compound  system  theory  remark  Hf Bader charge (ground state) [e]  atoms-in-molecules (AIM) charge on Hf with the core vacancy present and its charge counted [e]
a-HfO2 with OH coverage of 6.7 nm⁻²  surface Hf atom (bonded to 6 O, and to O of the adsorbate; 3.2 Å below the adsorbate-free surface's top heavy atom) beside intact adsorbed acetylacetone (enol), surface coverage 0.84 nm⁻²  r2SCAN on r2SCAN+rVV10 geometries  one small patch, and a learned potential made the glass  2.64  2.79